Al, (10-11) film, about 11 Å thick, with Co for the outermost Al
functional: PBEsol
mean nearest-neighbour (NN) spacing: 2.429 angstrom
thickness d from the bottommost to the topmost atom: 8.463 angstrom
separation between a replacement atom and the closest atom in the rest of the thin film: 2.302 angstrom

Tl₈Hg₄TeSeO₂ (C2/m)
functional: PBEsol
average distance d_avg from Se to the 6 nearest atoms: 3.005 angstrom
average distance d_avg from Te to the 6 nearest atoms: 3.092 angstrom

Sc$_5$Ge$_3$ (P6$_3$/mcm), Na-for-Sc substitution (15-fold site), on 1 of 20 sublattice sites
functional: PET-OMAD-S (machine-learned potential)
ΔE_sub: 1.92 eV

AuMnO₃ (P2₁/m)
functional: r²SCAN+rVV10
remark: not the ground state
electron effective mass: 1.30 m_0

ordered In₁.₅Ga₁.₅N₂As (P3m1), Si on the Ga site (SiGa) (site 2 of 3), sublattice concentration 1/9
functional: LDA
DOS within ~0.4 eV of EF: 0.158 states/eV per atom

Zr4BN2 (Cmcm)
functional: HSE06
DOS within ~0.4 eV of EF: 0.297 states/eV per atom

Cu₈Au₅Pd (Cmmm)
functional: SevenNet-0 (machine-learned potential)
Debye temperature from elastic wave velocities: 198.5 K

CoFCl, free-standing 2D crystal
functional: r2SCAN
remark: doubtful: it relaxed to a cell whose proportions differ from the given one's by over 8%
max. atomic spin moment ms: 2.636 μ_B

BiKSe₂(11-20) surface (R3m), slab thickness = 4.2 Å
functional: r2SCAN
specific surface energy: 0.25 J/m^2

Ba₄Zn₄P₂BiSbO₂ (P1)
functional: LAK
remark: doubtful: it includes the strain energy of another functional's geometry
ΔE_mix vs. Cm Ba₂Zn₂PSbO and Cm Ba₂Zn₂PBiO: 0.505 meV atom⁻¹

ZnMo₂O₄ (P-1), neutral Zn-site vacancy (VZn), periodic cell with 42 atoms
functional: HSEsol
DOS within ~0.4 eV of EF: 0.129 states/eV per atom

InGa7PSb7 (Cm), neutral Sb interstitial, 32-atom cell
functional: rev-vdW-DF2
calculated gap between the highest occupied and lowest unoccupied levels: 0.000 eV